Computed values

1. CaY3Mg6 (P21/m): r2SCAN relative change in magnetic moment per unit volumetric strain, (dM/M)/(dV/V) 0.24, bulk modulus (K) 38.5 GPa
2. Sc9MgHf2 (P4/mmm): r2SCAN relative change in magnetic moment per unit volumetric strain, (dM/M)/(dV/V) 2.43, bulk modulus (K) 58.9 GPa